Computed values

formula  system  method  remark  O 1s core-electron binding energy (CEBE) from the adsorbate-free substrate's vacuum level on a scale anchored to one measured line [eV]  O 1s relative binding energy (substrate line set to zero) [eV]
α-cristobalite SiO2(101) with 4.9 single silanols per nm²  surface O atom (bonded to Si, and to Zn of the adsorbate; 0.2 Å below the adsorbate-free surface's top heavy atom) beside the adsorbed product of the step Zn-O-H* + Hf(NMe2)4 → Zn-O-Hf(NMe2)3* + HNMe2 (earlier: ZnMe2 binds at O-H and loses Me as CH4, then H2O replaces the grafted group's Me with OH, releasing CH4), coverage 0.61 per nm²  HSE06 ΔSCF on r2SCAN+rVV10 geometries  its lab check passed, but had no case like this; the product may have lower forms  536.05  -1.91